DFT results

According to r2SCAN, B4 Co1 Fe3 (Cm, No. 8) (remark: doubtful: it relaxed to a cell whose proportions differ from the given one's by over 8%) has an E_form of -0.2 eV per atom.

According to LDA, ordered Al2Se1.5S1.5 (Cm, No. 8) has an E_form of -1.0 eV per atom.

According to WC, LiCu2TaSeS3 (Cm) has an E_form of -0.8 eV per atom.

According to r2SCAN+SOC, BaAg3In (I4mm) (remark: doubtful: it includes the strain energy of another functional's geometry) has an E_form of -0.3 eV per atom.

Experiment gives CaMoO4 (I41/a) a formation enthalpy of -1541.4 kJ/mol (single crystal, 298 K). According to PBEsol, powellite (calcium molybdenum oxide) has an E_form of -2.6 eV per atom.

According to r2SCAN+SOC, Ge2 N1 Sc2 Y2 (I4/mmm, No. 139) (remark: doubtful: it includes the strain energy of another functional's geometry) has an E_form of -1.4 eV per atom.

At the HSE06+D3(BJ) level, Bi1 In1 S2 Te1 (Pm, No. 6) shows an E_form of -0.5 eV per atom.

At the r2SCAN level, Al1 As2 In2 N1 (P3m1, No. 156) shows an E_form of -0.2 eV per atom.

At the BEEF-vdW level, Ti4Rh5Al (P4/mmm) (remark: doubtful: it includes the strain energy of another functional's geometry) shows an E_form of -0.8 eV per atom.

At the LAK level, Mg6SeSTe4 (Cm) (remark: doubtful: it includes the strain energy of another functional's geometry) shows an E_form of -1.1 eV per atom.

According to MACE-MPA-0 (machine-learned potential), N4 Nb2 Ta1 V1 (P-6m2, No. 187) has an E_form of -1.0 eV per atom.

At the optB88-vdW level, Ti2PdGe2 (P4/mbm) (remark: doubtful: it includes the strain energy of another functional's geometry) shows an E_form of -0.5 eV per atom.

According to HSE06, ordered Ga0.25Al0.75Sb0.5As0.5 (Amm2, No. 38) has an E_form of -0.4 eV per atom.

At the LDA level, ordered Ba0.5Ca0.5 (P4/nmm, No. 129) (remark: doubtful: it includes the strain energy of another functional's geometry) shows an E_form of 0.1 eV per atom.

According to SCAN, TaVAl6 (P4/mmm) (remark: doubtful: it includes the strain energy of another functional's geometry) has an E_form of -0.3 eV per atom.

At the r2SCAN level, indium orthotantalate (C2/m, No. 12) shows an E_form of -2.6 eV per atom.

According to LDA, strontium tellurate (P2/c, No. 13) (remark: doubtful: it includes the strain energy of another functional's geometry) has an E_form of -2.1 eV per atom.

According to SevenNet-0 (machine-learned potential), SrCa2Cu3O6 (C2/m) has an E_form of -1.8 eV per atom.

When Al1 Cu2 (γ) is measured, the formation enthalpy is -68.9 kJ/mol. At the LDA level, Al1 Cu2 (P-3m1, No. 164) (remark: doubtful: it includes the strain energy of another functional's geometry) shows an E_form of -0.2 eV per atom.

According to r2SCAN+SOC, ScZr3Cu4 (P4/mmm) (remark: doubtful: it includes the strain energy of another functional's geometry) has an E_form of -0.1 eV per atom.

According to WC, Ba1 Bi1 Li1 Te3 (P21/m, No. 11) (remark: doubtful: it includes the strain energy of another functional's geometry) has an E_form of -1.0 eV per atom.

According to HSE06, Ge3 Nb2 Si3 Ti1 (C2, No. 5) has an E_form of -0.5 eV per atom.

At the PET-OMat-S (machine-learned potential) level, Cu2 In2 Mg2 Pb1 (C2/m, No. 12) shows an E_form of 0.0 eV per atom.

According to rev-vdW-DF2, a sheet of In2Sb2S3Te3 (Pm) (1 layer) has an E_form of -0.2 eV per atom.

According to PBEsol, Ce1 Cu2 La3 O8 (Amm2, No. 38) has an E_form of -2.8 eV per atom.

According to HSE06, F6 Mg2 Sr1 (P-31m, No. 162) (remark: doubtful: it includes the strain energy of another functional's geometry) has an E_form of -3.8 eV per atom.

At the LDA level, ordered Li2SiSe2.5S0.5 (Cm, No. 8) shows an E_form of -1.0 eV per atom.

According to PBEsol, Co3 Nb1 Ru3 Ta1 (P-4m2, No. 115) has an E_form of -0.2 eV per atom.

According to HSE06, Au2 Ge2 La1 Y1 (Imm2, No. 44) (remark: doubtful: it includes the strain energy of another functional's geometry) has an E_form of -0.9 eV per atom.

According to PBEsol, F1 Fr2 H3 Ni1 (Fmm2, No. 42) has an E_form of -0.7 eV per atom.

According to PET-MAD-S 1.6 (machine-learned potential), Au1 Cl4 Na5 (C2/m, No. 12) has an E_form of -1.7 eV per atom.

According to optPBE-vdW, Cu8 Ga1 Ge1 Zn2 (P-1, No. 2) (remark: doubtful: it includes the strain energy of another functional's geometry) has an E_form of 0.0 eV per atom.